{"formula": "BaZrO₃ (barium zirconate)", "sg": "I4/mcm, no. 140", "case": "-1.5% biaxial strain in the (001) plane", "xc": "DFT-r2SCAN", "remark": "doubtful", "ΔE vs. the undeformed cell [meV atom⁻¹]": 6.513, "average in-plane normal stress (+ tensile, − compressive) [GPa]": -4.735}
{"formula": "In₂AlP₃", "sg": "P3m1, no. 156", "xc": "DFT-r2SCAN", "calculated minimum direct band gap [eV]": 1.675}
{"formula": "CuIn₂PSe₂", "sg": "I4̄m2, no. 119", "xc": "DFT-PBEsol", "remark": "without LO-TO splitting", "highest phonon wavenumber at q = 0 (without LO–TO splitting) [cm⁻¹]": 312}
{"formula": "Cs2CdGeS4", "sg": "I-4", "xc": "DFT-r2SCAN", "static dielectric constant κ": 9.5}